First-principles data

Formula & Symmetry & System & Method & Remark & Result \\
\hline
clean Si(001)-2×1 & - & band of the antisymmetric deformation of SiH3 bonded to Si (mixed with the scissor of SiH2 bonded to C and Si; 2 modes per cell) at the reacting site after the step Si2H6(g) → Si2H5* + H* (at the two atoms of one dimer (bare Si and bare C)), 2.4 nm² cell & r2SCAN+rVV10 & the product may have lower forms & lowest harmonic normal-mode frequency within the band 919 cm^-1; upper end of the band's harmonic frequency range 927 cm^-1 \\
amorphous SiO$_2$ network & - & reaction Si-O + CH3OH → Si-OCH3 + H-O of one molecule with one Si-O bond, for cleavage of one 1.63 Å bond selected for a low transition-state energy, where the attacked Si has 4 O neighbors and the departing O has 2 Si neighbors, with an Si–O–Si angle of 125° & PBE0-D3(BJ) on r2SCAN+rVV10 geometries & the same calculation in r2SCAN+rVV10 missed its lab check on reaction energies; a learned potential made the glass & energy of the product minus that of the free molecule plus the empty glass -0.72 eV \\
β-Si3N4(0001) with 6.0 NH2 and 6.0 NH per nm² & - & surface N atom (bonded to Si, and to W of the adsorbate; accepting an H bond from N; 0.1 Å below the adsorbate-free surface's top heavy atom) beside the adsorbed product of the step N-H* + WF6 → N-WF5* + HF, coverage 0.67 per nm² & r2SCAN+rVV10 & the product may have lower forms & length of the N–Si bond 1.70 Å; r(N_surf–W_ads) 1.79 Å; H···A contact length of the accepted hydrogen bond (D = N) 1.79 Å \\
aqueous [Ga(CH4N2O)(H2O)5]³⁺ & - & octahedral, singlet, ligand bound by 1 carbonyl O; ligand, in any protonation state: urea & ωB97M-V/SMD//B3LYP-D4 with 12 explicit outer waters & - & summed IAO partial charge of the outer waters 0.85 e \\
an O vacancy in a stack of orthorhombic Hf0.5Zr0.5O2 between W(001) electrodes with 6.0 more O per nm² & - & 2.1 Å from the electrode's outer plane at interface 1, at a site bonded to 1 W + 2 Zr, 7.5×10¹³ per cm² & DFT-PBEsol & one site in one model; not checked against measurements & defect formation energy at the electrode Fermi level, referenced to O$_2$ molecules 4.50 eV; energy change on transferring O from this site to an interstitial site within the gate metal (negative if favorable) 4.16 eV; ΔE$_{seg}$ of O from this site to the nearer interface (negative = favourable) 0.35 eV \\
isolated neutral W–Pt diatomic system & - & lowest electronic state found, classical scattering, repulsive part of the potential, vs. center-of-mass energy & scalar-relativistic PBE0 & not checked against measurements & σ$_{MT}$(E = 100 eV) 5.25 Å²; σ$_{MT}$(E = 300 eV) 3.60 Å²; σ$_{MT}$(E = 1000 eV) 2.19 Å²; σ$_{MT}$(E = 3000 eV) 1.30 Å² \\
CuAl$_2$ & I4/mcm, #140 & Ge$_{Cu}$ defect & PBEsol + defect scattering theory & not checked against measurements & Δρ$_0$,avg/c in the dilute limit 2.47 μΩ cm per at.% \\
16-formula-unit anatase TiO$_2$ cell containing 1 Pb_Ti and 1 oxygen vacancy (V_O) & - & stress-free, lowest-energy arrangement identified & DFT (LDA) & the same calculation in r2SCAN+rVV10 missed its lab check; the rutile cell is partly reconstructed; the rutile cell can't hold a distortion that may lower it; these methods wrongly put other TiO2 phases below rutile & total energy with respect to the rutile phase -32.0 meV per formula unit \\
gas-phase dissociative electron attachment e⁻ + SnMe3(iPr) → SnMe3 + iPr⁻ & - & - & PBE0-D3(BJ)//ωB97X-D3(BJ) & not checked against measurements & 0 K thermochemical threshold energy 2.91 eV \\
non-crystalline InGaZnO$_4$ formed by cooling at 270 kelvin per picosecond & - & O atom (neighbours In at 2.05 Å (which has 5 O), In at 2.08 Å (5 O), Zn at 2.14 Å (5 O)), melt-quench model no. 4, without defects, 1 eV smearing, energy calibration from the experimental ZnO peak position & r2SCAN with half a core hole & not checked against measurements; a learned potential made the glass & oxygen K-edge photoabsorption cross section at peak 1 of 3 1.06 Mb; absolute height of the 2nd of 3 peaks in the oxygen K-edge absorption spectrum 0.75 Mb; O K-edge XAS peak height (absolute cross section, 3rd of 3 peaks) 0.75 Mb \\
4H-SiC & P6$_3$mc, #186 & Pb$_{C}$ defect, 4H, hexagonal carbon site, neutral charge state, defect density 1e20 cm⁻³ & HSE06 (partly with r2SCAN force constants) + T-matrix and Boltzmann transport & the same calculation in r2SCAN missed its lab check; from a small supercell, whose images affect the defect strongly & average inverse relaxation time for phonon-defect scattering at 2 THz 11 ns⁻¹; average inverse relaxation time for phonon-defect scattering at 3 THz 1100 ns⁻¹; average inverse relaxation time for phonon-defect scattering at 4 THz 120 ns⁻¹; average inverse relaxation time for phonon-defect scattering at 6 THz 49 ns⁻¹; average inverse relaxation time for phonon-defect scattering at 8 THz 120 ns⁻¹; average inverse relaxation time for phonon-defect scattering at 12 THz 120 ns⁻¹ \\
CH$_3$C* dissociation into CH$_3$* and C* on Rh(211) & - & - & optB88-vdW//rev-vdW-DF2 & not checked against measurements & ΔE$_{rxn}$ (species adsorbed separately) 0.17 eV \\
amorphous Hf$_2$Si$_2$O$_5$N$_2$ network & - & reaction Hf-N + HF → Hf-F + H-N of one molecule with one Hf-N bond, at one 2.09 Å bond picked for a low transition state, with the attacked Hf bonded to 3 O and 3 N, and the leaving N to 1 Si and 2 Hf at angles of 111° and 122° to the bond, in the product & r2SCAN+rVV10 & a learned potential made the glass; other bonds change too; the molecule falls apart with no barrier; the attacked bond doesn't fully break & Hf–N distance for the scissile bond (attacked to departing atom) 2.27 Å; separation between the Hf under attack and the incoming molecule's F 2.21 Å; F–H distance (F from the molecule, H the transferred atom) 3.56 Å; N···H distance (leaving atom to transferred atom) 1.04 Å \\
Y/Sc co-doped Hf$_{0.5}$Zr$_{0.5}$O$_2$ (6.25/6.25 cat.%, antipolar o-phase, Pbca) with 3.12% of its O sites vacant for charge balance & - & unstressed, disorder represented by a single Hf$_{14}$Zr$_{14}$Y$_2$Sc$_2$O$_{62}$ quasirandom cell & HSE06 on r2SCAN+rVV10 geometries & not checked against measurements; the polar phase is strongly distorted & highest occupied electronic level measured from that of the polar Pca2_1 structure, with energies lined up at the anions -0.08 eV; CBM position referenced to the CBM of the polar Pca21 phase, using anion alignment -0.23 eV \\
o-HfO$_2$ & Pca2$_1$, #29 & O$_{i}$ defect, charge +1, spin 1/2, about C1 symmetry, nucleus: O with 4 Hf at 2.13 to 2.30 Å, 2.54 Å from the atom with the most spin & DFT-HSE06 & this charge is never the stable one; the electron may be partly the host's own & local p-channel spin population (PAW-sphere projection) 0.013 electrons \\
aqueous cleavage of the Si-Si bond of SiF-Si under the dimer of a nine-atom cage cut from Si(100) and capped with H (a cluster model of silicon) by HF & - & associative pathway, 3 additional explicit waters, etchant concentration 1 mol/L & ωB97M-V/C-PCM//B3LYP-D4 & this method missed its lab check & overall free-energy barrier ΔG‡ (25 °C, largest climb from the reactants or any earlier minimum) 96.7 kJ mol⁻¹; decadic logarithm of the Eyring–Polanyi rate per bond in s⁻¹ at 25 °C with etchant at 1 mol dm⁻³ -4.1 \\
SiBCN glass (H atomic fraction 8%, model stoichiometry Si$_{28}$B$_{24}$N$_{54}$C$_8$H$_{10}$) & - & one H2 molecule & rev-vdW-DF2 on r2SCAN+rVV10 geometries & not checked against measurements; the glass is a bond-switching model; for the intact gas, which may also react with the glass & dissolution energy at the most favourable site (referenced to the free gas, negative for binding, 5-cell median) -0.19 eV \\
CsCl-type PdIn & - & relaxed using the r2SCAN functional & PBEsol + Boltzmann transport with a constant mean free path & the same calculation in r2SCAN missed its lab check & low-field ordinary Hall constant at 295 K (positive if hole-like) 0.464 ×10⁻¹⁰ m³/C \\
gaseous TiMeCl & - & name: chloro(methyl)titanium & ωB97M-V//ωB97X-D3(BJ) & - & Ti 3d component of the MO emptied upon vertical ionization 56 %; Ti 4s component of the MO emptied upon vertical ionization 35 %; hole-orbital weight outside the occupied free-atom shells (vertical ionization) 4 %; r.m.s. radius of the orbital that loses an electron on vertical ionisation 1.5 Å \\
clean tungsten (110) surface & - & reaction [CH2O]* + HfI4 → I* + [CH2O]HfI3* at a full inhibitor layer of trimethoxy(propyl)silane (bound by Si(nPr)(OMe)3 → SiC5H13O2* + CH2O* + ½ H2; 2.0 per nm²), cell footprint 1.48 nm² & r2SCAN+rVV10 & not checked against measurements; from a constrained structure, not a true saddle; the true top may be higher & ΔE‡ relative to the separated reactants 0.16 eV; energy barrier with respect to the adsorbed state 0.89 eV \\
nitrogen-on-oxygen substitutional defect in amorphous indium-gallium-zinc oxide (In:Ga:Zn molar ratio of 5:1:3) & - & O position, pre-defect bond distances (Å): 1.99 (Zn), 2.08 (In), 2.12 (Zn), 2.19 (In), E$_C$ − E$_F$ = 0, ref. ½N$_2$ and ½O$_2$ & DFT-HSE06 & a learned potential made the glass; not checked against measurements, and a related check on crystals missed; one site in one model; may include the glass's own relaxation & ΔE$_f$ (charge +1) 4.97 eV; ΔE$_f$ (charge -1) 3.97 eV \\
amorphous Al$_2$O$_3$ surface with an OH density of 7.2 nm⁻² & - & butylamine adsorbed, cell footprint 1.11 nm² & r2SCAN+rVV10 & one patch of a glass that a learned potential made; the slab has a lower form & adsorption-induced dipole moment per cell, positive if its positive end points away from the surface 0.45 e Å; shift in the adsorption energy due to zero-point vibrations 0.10 eV; ΔS$_{ads}$ (harmonic, 250 °C, 1 bar) -193 J/(mol K) \\
dissociative attachment of a free electron to MoFCl$_5$ (gas phase, products MoFCl$_4$⁻ and Cl) & - & - & PBE0-D3(BJ)//ωB97X-D3(BJ) & not checked against measurements & 0 K thermochemical threshold energy -2.62 eV \\
dissociative attachment process e + RhOCl → Cl⁻ + RhO in the gas phase & - & - & ωB97M-V//ωB97X-D3(BJ) & not checked against measurements & 0 K thermochemical threshold energy -0.37 eV \\